DFT results

At the one-shot HSE06 on r2SCAN+rVV10 orbitals and geometries level, a free-standing (101) film of 8 cation layers cut from polar orthorhombic (Pca21) HfO2 (polar axis c, at +3% biaxial strain, with 1 × (OH⁻ added on the positive face and H⁺ added on the negative face) per 39 Å² cell) (remark: not checked against measurements) shows a surface energy (mean of both faces, relative to the equally strained crystal and free H2O at 0 K) of 1.20 J/m2, an energy relative to the bulk monoclinic (P21/c) phase without strain and free H2O at 0 K of 495.7 meV per cation, an energy of the equally strained crystal that it was cut from relative to the bulk monoclinic (P21/c) phase without strain of 133.7 meV per cation and an energy change from the bare film (per pair of charges put on the faces, taking up H2O, negative if favorable) of -2.460 eV.